When TaMo3 (space group No. 71) is calculated with DFT-r2SCAN, the resistivity times mean free path along worst axis is 10.5 ×10⁻¹⁶ Ω m².
We ran DFT-r2SCAN on TiV2Sn (space group No. 40) and found that its resistivity times mean free path along worst axis is 50.3 ×10⁻¹⁶ Ω m².
When FrCdCl3 (space group Pm-3m) is calculated with r²SCAN+rVV10 shifted to the HSE06 gap, the onset of direct absorption at 10 per μm is 5.82 eV, the direct absorption at 589 nm is 0.00 per μm and the efficiency of an ideal solar cell 0.5 μm thick by direct absorption is 0.5 %.
We ran r²SCAN+rVV10 on K2Ca2SbP (space group P4mm) and found that its mean Bader basin volume (K) is 26.4 Å³, its mean Bader basin volume (Ca) is 16.0 Å³, its mean Bader basin volume (Sb) is 66.2 Å³ and its mean Bader basin volume (P) is 56.2 Å³.
When ScNi4Cd (space group F-43m) is calculated with DFT-r2SCAN, the permittivity at 633 nm (ε1) is -11 and the permittivity at 633 nm (ε2) is 16.
When Cs2CeSc2S6 (space group No. 12) is calculated with r²SCAN+rVV10, the distance to the next valence band is 0.00 eV.
We ran DFT-r2SCAN on NaLi3Pa4O12 (space group Im-3) and found that its electron density of states mass is 3.6 m_e, its effective density of conduction states at 300 K is 1.7e+20 per cm³, its distance to the next conduction band is 0.24 eV, its hole mass is 3.6 m_e, its hole density of states mass is 8.3 m_e and its effective density of valence states at 300 K is 6.1e+20 per cm³.
We ran DFT-r2SCAN on AuZnGa4 (space group P222) and found that its width of hyperbolic range is 0.00 eV and its mean interband ε2 from 800 to 2500 nm is 112.
When CsMgZn3P3 (space group No. 25) is calculated with DFT-r2SCAN, the nearest neighbours (Zn–P) is 2.39 Å, the nearest neighbours (Mg–P) is 2.48 Å and the nearest neighbours (Cs–P) is 3.75 Å.
When CaMgPd2Ge2 (space group P-3m1) is calculated with DFT-r2SCAN, the permittivity at 633 nm (ε1) is -8.1 and the permittivity at 633 nm (ε2) is 12.
We ran DFT-r2SCAN on ordered Sr1.5Ca1.5Au2 (space group No. 38) and found that its width of hyperbolic range is 0.00 eV and its mean interband ε2 from 800 to 2500 nm is 38.
We ran DFT-r2SCAN on Sc6AlTe2 (space group No. 189) and found that its electrons per atom (filled shells, Te 5p) is 4.6 and its band centre from the Fermi level (filled shells, Te 5p) is -4.63 eV.
We ran DFT-r2SCAN on LaAgHg (space group No. 187) and found that its mean Bader basin volume (La) is 23.4 Å³, its mean Bader basin volume (Ag) is 24.5 Å³ and its mean Bader basin volume (Hg) is 28.1 Å³.
When Y2AuP2O (space group No. 12) is calculated with DFT-r2SCAN, the nearest neighbours (P–P) is 2.21 Å, the nearest neighbours (Y–O) is 2.26 Å and the nearest neighbours (Au–P) is 2.39 Å.
We ran DFT-r2SCAN on WNi5Zn4 (space group P4/mmm) and found that its electrons per atom (filled shells, W 5d) is 5.1, its band centre from the Fermi level (filled shells, W 5d) is -3.20 eV, its electrons per atom (filled shells, Ni 3d) is 9.0, its band centre from the Fermi level (filled shells, Ni 3d) is -1.90 eV, its electrons per atom (filled shells, Zn 3d) is 10 and its band centre from the Fermi level (filled shells, Zn 3d) is -7.44 eV.
We ran DFT-r2SCAN on CoPt2Zn (space group Pmmm) and found that its energy of formation is -0.36 eV/atom.